Calculated properties

Task: estimate the PBEsol result for the trigonal SnSi2Ge3 (11-20) surface (P3m1) (8.1 Å film, hydrogen-capped).
Answer: calculated band gap 1.1 eV

Q: What does PW91 give for the (010) surface of BaAu2PbO4 (C2/m) (9.5 Å film) (remark: doubtful: it includes the strain energy of another functional's geometry)?
A: The E_surf is 0.4 J m-2.